{"compound": "orthorhombic ScNi3", "space_group": "Pmmn, No. 59", "method": "r²SCAN", "formation energy [eV/atom]": -0.3}
{"compound": "cubic CuGaCl4", "space_group": "P-43n, No. 218", "method": "r²SCAN", "net magnetic moment [μB/atom]": 0.0}
{"compound": "cubic ZrCuAu2", "space_group": "Fm-3m, No. 225", "system": "(111) face", "method": "r²SCAN", "surface energy [J/m2]": 1.4}
{"compound": "cubic indium zinc sulfide", "space_group": "Fd-3m, No. 227", "system": "(111) face", "method": "r2SCAN+rVV10", "ionization energy [eV]": 5.9}
{"compound": "monoclinic Zr7Pd13", "space_group": "C2/m, No. 12", "method": "r²SCAN", "density [g/cm³]": 9.69, "energy above competing phases [meV/atom]": 28, "cohesive energy [eV/atom]": 5.42, "states at Fermi level [per eV per atom]": 0.47}
{"compound": "triclinic In(SeO4)(OH)", "space_group": "P-1, No. 2", "method": "HSE06", "calculated least direct gap [eV]": 4.70}
{"compound": "trigonal BiSI (bismuth sulfide iodide)", "space_group": "P3m1, No. 156", "method": "r2SCAN+rVV10", "net magnetic moment [μB/atom]": 0.0}
{"compound": "GaSb, doped with 10^18.5 cm⁻³ Si, grown at 400 °C with anion share 0.67", "method": "HSE (33% exact exchange) defect energies with PBEsol corrections in mass action", "log10 of the holes per cm³": 18.40, "log10 of the compensating charge per cm³": 17.52}